Computed values

[PBE] FePtNi₆ (space group P4/mmm, #123), shear strain of +1.12% between the [100] and [001] directions: density of states N(E) averaged over approximately EF ± 0.2 eV = 1.185 states/eV per atom, spin polarization near the Fermi level = -65.43 %, maximum local spin moment = 2.899 μB
[LDA] δ2-MoN, -4.5% strain along [0001], no Poisson relaxation: density of states N(E) averaged over approximately EF ± 0.2 eV = 0.415 states/eV per atom, average band velocity magnitude at EF = 7.468 10⁵ m/s, strain energy = 58.06 meV atom⁻¹, uniaxial stress σ (positive in tension) = -43.75 GPa